First-principles data

r2SCANh gives ordered HfPtS1.5Se2.5 (No. 156) (+2% uniaxial strain along [1-100]) a theoretical band gap of 1.02 eV. r2SCAN gives C40 CrSi2 (-1% uniaxial strain along [0001]) a theoretical band gap of 0.56 eV. When unstrained CrSi2 (C40, P6222) is measured, the band gap is 0.35 eV (single crystal). HSEsol predicts that ZrTiTe4 (P2/m) has a theoretical band gap of 0.00 eV. SCAN+rVV10 gives CdFe3N4 (No. 7) a theoretical band gap of 0.00 eV.